- pyrochlore-type La2Zr2O7, neutral lanthanum vacancy, La-rich: DFT (r2SCAN) formation enthalpy 13.43 eV
- HfCuSi2 (P4/nmm), neutral hafnium vacancy, Hf-rich: DFT (r2SCAN) formation enthalpy 4.49 eV
- NaZnZr2F11 (C2/m), neutral sodium vacancy, Na-rich: DFT (r2SCAN) formation enthalpy 7.42 eV
- Nb4Fe2N (Fd-3m), neutral nitrogen vacancy, N-rich: DFT (r2SCAN) formation enthalpy 4.40 eV
- Cu3Au-type ZrIr3, neutral zirconium vacancy, Zr-rich: DFT (r2SCAN) formation enthalpy 6.46 eV
- SrZn2Sb2 (P-3m1), neutral antimony vacancy, Sb-rich: r²SCAN+rVV10 (remark: ends as Zn on Sb's site beside a vacancy of Zn) formation enthalpy 2.72 eV
- ScAlO3 perovskite, neutral oxygen vacancy, under oxygen-rich conditions, 8d position at fractional coordinates 0.19, 0.56, 0.69: DFT (r2SCAN) formation enthalpy 6.90 eV
- CoSn2 (I4/mcm), neutral tin vacancy, Sn-rich: DFT (r2SCAN) formation enthalpy 1.04 eV
- W2Se3S (P-6m2), neutral S vacancy, S-rich: r²SCAN+rVV10 formation enthalpy 3.73 eV
- KSbO3-type La3Ir3O11, neutral lanthanum vacancy, 4b lattice site, (x, y, z) = (0, 0, 0), La-rich chemical potential limit: DFT (r2SCAN) formation enthalpy 10.57 eV
- Zr2InC MAX phase (P6_3/mmc), neutral carbon vacancy, C-rich: DFT (r2SCAN) formation enthalpy 3.59 eV
- Bi7O5F11 (C2), neutral oxygen vacancy, 4c site (0.11, 0.73, 0.95), under O-rich conditions: DFT (r2SCAN) formation enthalpy 3.78 eV
- AgInW2O8 (P2/c), neutral Ag vacancy, Ag-rich: DFT (r2SCAN) formation enthalpy 1.33 eV
- TlIn3F10 (Pmma), neutral F vacancy, site 4i at 0.04 0 0.32, F-rich: DFT (r2SCAN) formation enthalpy 4.92 eV
- 1T-PtS2 (P-3m1), neutral Pt vacancy, Pt-rich: r²SCAN+rVV10 formation enthalpy 4.44 eV
- AlMoO(PO4)2 (P4/ncc), neutral aluminum vacancy, Al-rich: r²SCAN+U formation enthalpy 13.05 eV
- Cs3CeHo2Te6 (C2/m), neutral tellurium vacancy, Wyckoff position 4i (0.22, 0, 0.69), Te-rich limit: r²SCAN+rVV10 formation enthalpy 4.31 eV
- Sc2Se2S (C2/m), neutral sulfur vacancy, S-rich: DFT (r2SCAN) formation enthalpy 3.59 eV
- Sc2Rh5SiB2 (P4/mbm), neutral silicon vacancy, Si-rich: DFT (r2SCAN) formation enthalpy 2.27 eV
- rutile GeO2 (P42/mnm), neutral O vacancy, O-rich: DFT (r2SCAN) formation enthalpy 5.05 eV
- Na4CP2O7·2H2O (P-4), neutral oxygen vacancy, 4h position, fractional coordinates 0.16, 0.82, 0.35, under oxygen-rich conditions: r²SCAN+rVV10 formation enthalpy 3.55 eV
- NiAs-type TiSe, neutral titanium vacancy, Ti-rich: DFT (r2SCAN) (remark: Another defect let the crystal relax to a form that is 12 meV per atom lower, so the crystal is unstable at 0 K, and these numbers are for the undistorted form) formation enthalpy 0.71 eV
- In2TeO6 (P321), neutral tellurium vacancy, under Te-rich growth conditions, lattice site 2d (1/3, 2/3, 0.49): DFT (r2SCAN) formation enthalpy 10.78 eV
- Ba6Fe25S27 (P-4m2), neutral sulfur vacancy, Wyckoff position 2g (0, 0.5, 0.73), S-rich limit: DFT (r2SCAN) formation enthalpy 2.98 eV
- C14H13N5OZn (P-1), neutral oxygen vacancy, O-rich: r²SCAN+rVV10 formation enthalpy 3.81 eV
- Cs2AuBr (P4/mmm), neutral cesium vacancy, Cs-rich: r²SCAN+rVV10 formation enthalpy 3.78 eV
- Ni5O4(AsO4)2 (C2), neutral oxygen vacancy, 4c site (0.09, 0.83, 0.86), under O-rich conditions: r²SCAN+U formation enthalpy 1.13 eV
- TiNiP (Pnma), neutral nickel vacancy, Ni-rich: DFT (r2SCAN) formation enthalpy 1.12 eV
- Co2TiSi (Fm-3m), neutral titanium vacancy, Ti-rich: DFT (r2SCAN) formation enthalpy 3.41 eV
- MoSi2-type Zr2Pd (I4/mmm), neutral palladium vacancy, Pd-rich: DFT (r2SCAN) formation enthalpy 2.21 eV
- CaRu2As2 (I4/mmm), neutral As vacancy, As-rich: DFT (r2SCAN) formation enthalpy 4.18 eV
- In(NO3)3 (Cc), neutral N vacancy, site 4a at 0.43 0.44 0.7, N-rich: DFT (r2SCAN) formation enthalpy 2.19 eV